First-principles data

At the r²SCAN level, an arsenic dopant on a carbon site in hexagonal Y2CS [No. 194] (on 1 of 8 sublattice sites) shows a ΔE_sub of -1.4 eV.
According to SG4, Li substituting for Cu in NiCuAl2 [Fm-3m] (1 in 8) has a ΔE_sub of 0.1 eV.
At the HSE06+D3(BJ) level, Fe substituting for Ni in Ni2PTe2 [P63/mmc] (1 in 12) shows a ΔE_sub of 1.2 eV.
According to r²SCAN, Mg substituting for In in Ni3InSn2 [P6/mmm] (1 in 6) has a ΔE_sub of 0.1 eV.
According to HSE06+D3(BJ), P substituting for O (site 1 of 3) in USeO5 [P21/m] (1 in 20) (remark: doubtful: it includes the strain energy of another functional's geometry) has a ΔE_sub of 5.3 eV.
At the MACE-MPA-0 (machine-learned potential) level, a hafnium dopant on a tellurium site in α-tellurium dioxide [No. 92] (on 1 of 8 sublattice sites) shows a ΔE_sub of -7.0 eV.
At the r²SCAN level, a copper dopant on a platinum site (site 2 of 4) in tetragonal Pt9NbZr2 [No. 123] (on 1 of 18 sublattice sites) shows a ΔE_sub of 1.6 eV.
At the BLYP level, Sr substituting for Y in LaYOs4 [F-43m] (1 in 4) (remark: doubtful: it includes the strain energy of another functional's geometry) shows a ΔE_sub of 1.2 eV.
According to PET-MAD-S 1.6 (machine-learned potential), a mercury dopant on an aluminum site (11-fold site) in trigonal Al13Ba7 [No. 164] (on 1 of 26 sublattice sites) has a ΔE_sub of -0.2 eV.
At the SOGGA11 level, Ga substituting for Ge in Sn2GeSi2 [C2/m] (1 in 6) (remark: doubtful: it includes the strain energy of another functional's geometry) shows a ΔE_sub of 0.1 eV.
At the HSE06 level, Sb substituting for Te (next to 3 Ti) in TiMnTe4 [P-3m1] (1 in 16) (remark: doubtful: it includes the strain energy of another functional's geometry) shows a ΔE_sub of 1.2 eV.
At the r²SCAN level, a palladium dopant on a nickel site in tetragonal GaNi2Si [No. 123] (on 1 of 16 sublattice sites) shows a ΔE_sub of 0.3 eV.
At the r2SCAN+D3(BJ) level, an arsenic dopant on a sulfur site (site 6 of 8) in trigonal SnTi2HfS8 [No. 156] (on 1 of 24 sublattice sites) (remark: doubtful) shows a ΔE_sub of 2.3 eV.
At the OFR2 level, an yttrium dopant on an iridium site in tetragonal iridium oxide (IrO2) [No. 136] (on 1 of 8 sublattice sites) (remark: doubtful: it includes the strain energy of another functional's geometry) shows a ΔE_sub of -5.5 eV.
At the HSE06 level, Ag substituting for Ru in Mo3Ru [Pm-3n] (1 in 8) (remark: doubtful: it includes the strain energy of another functional's geometry) shows a ΔE_sub of 2.0 eV.
At the MACE-MPA-0 (machine-learned potential) level, a phosphorus dopant on an oxygen site (next to 1 Ge and 2 Zr) in orthorhombic TiZr2GeO8 [No. 65] (on 1 of 32 sublattice sites) shows a ΔE_sub of 6.7 eV.